Simulation summary

Within HSE06, polar orthorhombic (Pca21) Hf0.5Zr0.5O2 with Y on 12.5% of the cation sites and F on 6.25% of the anion sites (stress-free, one quasi-random Hf14Zr14Y4O60F4 cell) (remark: not checked against measurements) is found to have an average high-frequency dielectric constant ε∞ of 4.33. tetragonal HfO2:Sr,Nb (P42/nmc, 3.12% Sr and 6.25% Nb relative to all cations) (zero stress, one Hf29Nb2SrO64 special quasirandom structure (SQS)) was studied in LDA (remark: not checked against measurements; the tetragonal cell is distorted, and is tetragonal only on average), where its average high-frequency dielectric constant ε∞ equals 5.29. tetragonal (P42/nmc) Hf0.5Zr0.5O2 with Sr on 6.25% of the cation sites and W on 6.25% of the cation sites (stress-free, one quasi-random Hf14Zr14Sr2W2O64 cell) was studied in PBEsol (remark: not checked against measurements; the tetragonal cell is distorted, and is tetragonal only on average), where its average high-frequency dielectric constant ε∞ equals 5.35. Within HSE06, (Sc, Mo) co-doped monoclinic Hf0.5Zr0.5O2 (P21/c) with 12.5% Sc and 6.25% Mo on the cation sites (zero stress, one Hf13Zr13Sc4Mo2O64 special quasirandom structure (SQS)) (remark: not checked against measurements) is found to have an average high-frequency dielectric constant ε∞ of 4.53. tetragonal (P42/nmc) ZrO2 co-doped with Y on 3.12% and Gd on 3.12% of the cation sites, with compensating vacancies on 1.56% of the O sites (zero stress, one Zr30YGdO63 special quasirandom structure (SQS)) was studied in HSE06 (remark: not checked against measurements), where its average high-frequency dielectric constant ε∞ equals 4.68. P21/c HfO2 co-doped with 3.12% La on the cation sublattice and 1.56% H on the anion sublattice (zero stress, one Hf31LaO63H special quasirandom structure (SQS)) was studied in r2SCAN (remark: not checked against measurements), where its average high-frequency dielectric constant ε∞ equals 4.56. Within r2SCAN+rVV10, (Si, Ce) co-doped monoclinic Hf0.5Zr0.5O2 (P21/c) with 6.25% Si and 6.25% Ce on the cation sites (zero stress, one Hf14Zr14Si2Ce2O64 special quasirandom structure (SQS)) (remark: not checked against measurements; the monoclinic phase is strongly distorted) is found to have an average high-frequency dielectric constant ε∞ of 4.73. Ca/Mo co-substituted Pca2₁ HfO2 (Ca on 3.12% of cation sites, Mo on 3.12% of cation sites) (zero stress, one Hf30CaMoO64 special quasirandom structure (SQS)) was studied in r2SCAN+rVV10 (remark: not checked against measurements), where its average high-frequency dielectric constant ε∞ equals 4.85. Within r2SCAN+rVV10, (Ge, Ti) co-doped monoclinic ZrO2 (P21/c) with 6.25% Ge and 6.25% Ti on the cation sites (zero stress, one Zr28Ge2Ti2O64 special quasirandom structure (SQS)) (remark: not checked against measurements) is found to have an average high-frequency dielectric constant ε∞ of 4.94. Within HSE06, P21/c Hf0.5Zr0.5O2 co-doped with 3.12% Sc on the cation sublattice and 1.56% F on the anion sublattice (zero stress, one Zr16Hf15ScO63F special quasirandom structure (SQS)) (remark: not checked against measurements) is found to have an average high-frequency dielectric constant ε∞ of 4.36. (Al, V) co-doped monoclinic Hf0.5Zr0.5O2 (P21/c) with 9.38% Al and 9.38% V on the cation sites (zero stress, one Hf13Zr13Al3V3O64 special quasirandom structure (SQS)) was studied in LDA (remark: not checked against measurements), where its average high-frequency dielectric constant ε∞ equals 5.39. Ca/Mo co-substituted Pca2₁ ZrO2 (Ca on 6.25% of cation sites, Mo on 6.25% of cation sites) (zero stress, one Zr28Ca2Mo2O64 special quasirandom structure (SQS)) was studied in r2SCAN (remark: not checked against measurements), where its average high-frequency dielectric constant ε∞ equals 5.15. Within PBEsol, Hf0.5Zr0.5O2:(La,Cl) in the polar Pca2₁ phase, 6.25% cation-site La and 3.12% anion-site Cl (zero stress, one Hf15Zr15La2O62Cl2 special quasirandom structure (SQS)) (remark: not checked against measurements) is found to have an average high-frequency dielectric constant ε∞ of 5.37. Within r2SCAN, (Ge, Ce) co-doped monoclinic Hf0.5Zr0.5O2 (P21/c) with 3.12% Ge and 3.12% Ce on the cation sites (zero stress, one Hf15Zr15GeCeO64 special quasirandom structure (SQS)) (remark: not checked against measurements) is found to have an average high-frequency dielectric constant ε∞ of 4.74. Within LDA, Ge/Sn co-substituted Pca2₁ ZrO2 (Ge on 6.25% of cation sites, Sn on 6.25% of cation sites) (zero stress, one Zr28Ge2Sn2O64 special quasirandom structure (SQS)) (remark: not checked against measurements) is found to have an average high-frequency dielectric constant ε∞ of 5.40. Within r2SCAN+rVV10, t-HfO2 (space group P42/nmc) with 3.12% Sr on cation sites, 1.56% compensating V_O and 3.12% uncompensated V_O, each per O site (zero stress, one Hf31SrO61 special quasirandom structure (SQS)) (remark: not checked against measurements; the tetragonal cell is distorted, and is tetragonal only on average) is found to have an average high-frequency dielectric constant ε∞ of 5.04.